Calculations on a pair made of a boron-on-gallium substitution and a lithium-on-gallium substitution in hexagonal gallium nitride (charge -2, atom: N with 1 B at 1.55 Å, 2 Ga at 1.93 Å and 1 Li at 2.14 Å, 1.5 Å from the defect) with HSE06 ΔSCF on r2SCAN geometries (remark: such values missed their lab check) yield a N 1s binding energy shift with respect to the pristine bulk of -1.54 eV.

With HSE06 ΔSCF on r2SCAN+rVV10 geometries, we obtain for a surface C atom (bonded to 3 H, and to N of the adsorbate; 0.5 Å above the adsorbate-free surface's top heavy atom) beside reacted aniline (split into C7H9N (with CH3 from the slab, with no bond to the surface) and H (on O)) on α-cristobalite SiO2(101) with 4.9 OCH3 per nm² (coverage 0.61 per nm²) (remark: its lab check passed, but had no case like this; other products may be lower) a BE(C 1s) relative to E_vac of the surface prior to adsorption (single-line experimental calibration) of 290.43 eV.

Calculations on an In atom (bonded to 5 O; to 6 O without the defect; 3.47 Å from the defect) at interstitial H (charge -1; as H on metal; nearest metals In at 1.8 Å, In at 3.1 Å, In at 3.4 Å, In at 3.5 Å and In at 3.5 Å) in amorphous oxide with a metal composition of In:Ga:Zn = 4:1:1 with HSE06 on r2SCAN geometries (remark: such values missed their lab check, which had only other elements; a learned potential made the glass; usually not the lowest form at this charge) yield a ¹¹⁵In nuclear quadrupole coupling constant (C_Q) of 221 MHz.

With r2SCAN, we obtain for a pair made of a zirconium-on-aluminum substitution and a nitrogen self-interstitial in wurtzite aluminum nitride (charge 0) (remark: such values missed their lab check, which had only other elements) an initial-state Al 2p core-level binding energy shift relative to the pristine crystal for an atom 2.4 Å from the defect center of -0.13 eV, an initial-state Al 2p core-level binding energy shift relative to the pristine crystal for an atom 2.5 Å from the defect center of -0.44 eV, an initial-state Al 2p core-level binding energy shift relative to the pristine crystal for an atom 2.9 Å from the defect center of -0.03 eV, an initial-state Al 2p core-level binding energy shift relative to the pristine crystal for an atom 3.0 Å from the defect center of -0.45 eV, an initial-state Al 2p core-level binding energy shift relative to the pristine crystal for an atom 3.6 Å from the defect center of 0.03 eV and an initial-state Al 2p core-level binding energy shift relative to the pristine crystal for an atom 3.8 Å from the defect center of 0.16 eV.

Calculations on disilicon dinitride oxide (Cmc21, No. 36) (sinoite structure, axes c < b < a, in shear on (001) along [110], other stresses relaxed) with RPBE yield a shear force per unit deformed area at 21% shear strain of 14.2 GPa, a shear force per unit deformed area at 24.5% shear strain of 16.2 GPa, a shear force per unit deformed area at 28% shear strain of 17.7 GPa, a shear force per unit deformed area at 28.8% shear strain of 17.8 GPa, a shear force per unit deformed area at 29.5% shear strain of 17.9 GPa and a shear force per unit deformed area at 31.5% shear strain of 17.7 GPa.

With rev-vdW-DF2, we obtain for the band of the C-H stretch of CH2 bonded to C and N (mixed with the C-H stretch of CH3 bonded to N; the lower in wavenumber of 2 such; 4 modes per cell) at the reacting site after the step N-H* + Hf(NEtMe)4 → N-Hf(NEtMe)3* + HNEtMe on β-Si3N4(0001) with surface densities of 6.0 nm⁻² for NH2 and 6.0 nm⁻² for NH (1.5 nm² cell) (remark: not checked against measurements; the product may have lower forms) an integrated IR absorption intensity per cell, polarised along the surface normal of 28 km/mol.

Calculations on the gas-phase oxidative addition Ru(cymene) + HF → RuH(cymene)F (cymene: p-cymene) with ωB97M-V//ωB97X-D3(BJ) (ωB97X-V for some structures) (remark: this method missed its lab check on activation energies) yield a ΔH‡ (298 K, triplet path, vs. separated reactants) of 27.1 kJ/mol.

Calculations on gaseous tBuNHNH2 (name: tert-butylhydrazine) with G0W0@ωB97X-D3(BJ)//ωB97X-D3(BJ) yield an ionisation energy of occupied level 7, counted from the highest, degenerate levels grouped of 13.6 eV, an ionisation energy of occupied level 8, counted from the highest, degenerate levels grouped of 14.7 eV, an ionisation energy of occupied level 9, counted from the highest, degenerate levels grouped of 15.1 eV, an ionisation energy of occupied level 10, counted from the highest, degenerate levels grouped of 15.9 eV, an ionisation energy of occupied level 11, counted from the highest, degenerate levels grouped of 16.8 eV and an ionisation energy of occupied level 12, counted from the highest, degenerate levels grouped of 17.3 eV.

With r2SCAN on HSE06 geometries, we obtain for a pair made of substitutional tin and substitutional tellurium in c-silicon (charge +1, spin 1/2, about C3v symmetry, nucleus: Si with 4 Si at 2.35 to 2.36 Å, 4.49 Å from the atom with the most spin, mean of 3 alike) (remark: probably depends on the cell's size; the isotropic part lacks core polarization) an A_iso(²⁹Si) of -13.4 MHz and a b(²⁹Si) (A∥ = a + 2b) of -0.15 MHz.

Calculations on scission of surface-bound SiBr2CH3 into surface-bound CH3 and SiBr2 on W(110) with harmonic transition-state theory on optB88-vdW//rev-vdW-DF2 (remark: the same calculation in rev-vdW-DF2 missed its lab check on barriers; the barrier may be far too high, as the path may not begin at the reactant's lowest pose; only an estimate, as no saddle converged; a reactant or product has no intact minimum; further bonds break past the saddle) yield a log₁₀ of the forward rate constant k_f (s⁻¹) at 200 °C of -4.1, a log₁₀ of the forward rate constant k_f (s⁻¹) at 300 °C of -1.1 and a log₁₀ of the forward rate constant k_f (s⁻¹) at 400 °C of 1.0.

With r2SCAN+rVV10//rev-vdW-DF2, we obtain for the step Si2H6* + I* → SiH3SiH2* + HI* on Si-terminated Mo3Si(110) at a pre-existing I coverage of 5.9 per nm² (1.35 nm² cell) (remark: not checked against measurements; it may split as it lands) a ΔE of reaction with adsorbates at infinite separation of 0.07 eV.

Calculations on an indium self-interstitial in zinc-blende indium phosphide (net spin 0 μB at charge +3 and 1 μB at charge +2) with r2SCAN yield a configuration-coordinate difference ΔQ between the q = +3 and q = +2 equilibrium geometries of 1.32 amu^½ Å and a maximum atomic displacement between charge states +3 and +2 of 0.05 Å.

Calculations on a pair made of an aluminum-on-yttrium substitution and a silicon-on-yttrium substitution in cubic yttrium oxide (charge 0, spin 1/2, on the Y site with 6 O at a mean 2.28 Å and the Y site with 6 O at a mean 2.28 Å, about C1 symmetry, nucleus: Y with 6 O at 2.22 to 2.79 Å, 3.91 Å from the atom with the most spin) with r2SCAN on HSE06 geometries (remark: hardly checked against measurements for such a metal; this charge is never the stable one; the orbital term is left out, and may be large; the isotropic part lacks core polarization) yield an isotropic hyperfine constant a of yttrium-89 of -67.7 MHz and a ⁸⁹Y uniaxial hyperfine constant (A∥ − a_iso)/2 of -5.43 MHz.

Calculations on a pair made of an aluminum-on-zirconium substitution and a tungsten-on-hafnium substitution in HZO (Pc, No. 7) (polar orthorhombic phase, Hf and Zr in alternate (001) planes, charge +2, spin 1/2, about C1 symmetry, nucleus: O with 1 Al at 1.99 Å, 1 Zr at 2.06 Å and 1 Hf at 2.16 Å, 2.35 Å from the atom with the most spin) with PBEsol on HSE06 geometries yield a ¹⁷O isotropic hyperfine coupling constant of -28.7 MHz, an axial component of the ¹⁷O hyperfine tensor, (A∥ − A_iso)/2 of -38.6 MHz, a ¹⁷O quadrupole coupling constant of -3.21 MHz and a Voronoi atomic spin population ρ of 0.248 electrons.

With r2SCAN, we obtain for an O-vacancy–N complex near the interface of non-crystalline Al2O3 on ZnO(11-20) (0.5 Å into the amorphous Al2O3 from interface 1) (remark: one site in one model; a lower structure may be missing; includes a wider rearrangement of the stack; not checked against measurements) a binding energy of N relative to a free N atom (positive if bound), charge state +2 before and after binding of 1.70 eV, an energy released on binding a free N atom when E_F lies at the top of the ZnO valence band of 1.70 eV and a N binding energy relative to the gas-phase atom (positive when bound, E_F midway between the VBM and CBM of ZnO) of 2.30 eV.

With optB88-vdW//rev-vdW-DF2, we obtain for Al(CH2CHCH2)I2 adsorbed on Al-terminated Ni2Al3(10-11) (remark: the same calculation in rev-vdW-DF2 missed its lab check) a binding energy to the surface (negative if bound) of -3.37 eV and a formation energy taking Al(s), CH4(g), HI(g) and H2(g) as the reference states of -2.16 eV.

With HSE06 ΔSCF on r2SCAN geometries, we obtain for a Ga atom (with a share of the trapped electrons; neighbours O at 1.89, 1.91 and 2.04 Å; nearest metal In at 2.59 Å; 2.1 Å from the defect) at an O vacancy (charge 0; the missing O was bonded to 3 In and 1 Ga; nearest metals In at 1.7 Å, Ga at 2.1 Å, In at 2.3 Å, In at 2.4 Å and Ga at 3.0 Å) in amorphous InGaO_x (In/Ga = 1/2) (remark: not checked against measurements; a learned potential made the glass) an E_B(Ga 2p) − ⟨E_B(Ga 2p, defect-free film)⟩ of -0.23 eV.

Calculations on atomic nitrogen on the (111) surface of iridium precovered with 1.9 ethylcyclopentadienyl groups per square nanometer (1.61 nm² cell) with rev-vdW-DF2 (remark: this method missed its lab check on clean surfaces) yield a formation energy with NH3(g) and H2(g) as reference states of 0.61 eV.

Calculations on an O atom (of a hydroxyl; neighbours Ga at 1.86 Å (which has 5 O), Ga at 1.94 Å (5 O); H at 0.997 Å; 1.0 Å from the defect) at interstitial H (charge +1; as a hydroxyl; nearest metals Ga at 2.3 Å, Ga at 2.3 Å, Ga at 2.5 Å, Ga at 3.3 Å and Ga at 3.3 Å) in amorphous Ga-Zn oxide (Ga:Zn = 5:1) (1 eV broadening, energy scale calibrated to ZnO's measured peak) with LAK with a full core hole on r2SCAN geometries (remark: such values missed their lab check; a learned potential made the glass) yield a X-ray absorption onset E_onset at the O K edge (0.25 Mb criterion) of 534.14 eV, an intensity-weighted mean energy of the O K-edge absorption (528–548 eV) of 540.07 eV, a photon energy of the 1st of 4 absorption maxima at the oxygen K edge of 536.3 eV, an energy of the 2nd of 4 maxima in the oxygen K-edge X-ray absorption spectrum of 538.7 eV, an O K-edge XANES peak position (peak 3 of 4) of 540.9 eV and a X-ray absorption peak energy E_p (O K edge, 4th of 4 peaks) of 546.2 eV.

Calculations on the solute Al on the (111) surface of Co (Fm-3m) (unreconstructed, with the B step (close-packed, with a triangular microfacet), on the vicinal (332) surface with terraces 11.3 Å wide, one Al per 7.3 Å of step, with Al attached to the step as an adatom) with RPBE on rescaled PBEsol geometries yield an Al magnetic moment of 0.0 μB.

Calculations on a cadmium-on-magnesium substitution in Zn3MgSe4 (P-43m, No. 215) (an ordered alloy) with r2SCAN yield a Q_Bader(Cd), q = 0 of 0.80 e.

Calculations on Ir on In's site in bixbyite In2O3 (Ia-3) (charge +3, spin 3/2, on the In site with 6 O at a mean 2.18 Å, about S6 symmetry, nucleus: In with 6 O at 2.16 to 2.24 Å, 5.08 Å from the atom with the most spin, mean of 6 alike) with HSE06 (remark: the isotropic part lacks core polarization) yield a smallest-magnitude principal value of the ¹¹⁵In hyperfine tensor of -3.75 MHz, an intermediate-magnitude principal value of the ¹¹⁵In hyperfine tensor of -4.00 MHz and a principal ¹¹⁵In hyperfine coupling constant of largest magnitude of -4.12 MHz.

Calculations on a single W adatom on Ru(0001) with 0.25 ML Mo substituted into the top layer with RPBE (remark: the same calculation in r2SCAN+rVV10 missed its lab check on metal adatoms; the added element's arrangement is assumed) yield an E_ad, free-atom reference (negative for exothermic adsorption) of -6.468 eV.

Calculations on Ga-doped antipolar orthorhombic Pbca Hf0.5Zr0.5O2 with 12.5% Ga on the cation sites and 3.12% charge-compensating O vacancies on the O sites (clamped to the polar phase's (111) plane at +2% biaxial strain, in its own lowest orientation, one quasi-random Hf14Zr14Ga4O62 cell) with LDA (remark: not checked against measurements) yield a shortest axis of the pseudocubic unit cell of 4.987 Å, an intermediate pseudocubic lattice constant of 5.044 Å and a maximum pseudocubic lattice parameter of 5.221 Å.